First-principles data

1. KFeCr<sub>2</sub>O<sub>7</sub>(O<sub>2</sub>) (P2<sub>1</sub>/m): r2SCAN+U magnetization 0.30 T
2. Cs<sub>8</sub>Ir<sub>3</sub>O<sub>8</sub> (C2/m): r2SCAN+rVV10 magnetization 0.023 T, spin polarization ratio at the Fermi level 100 %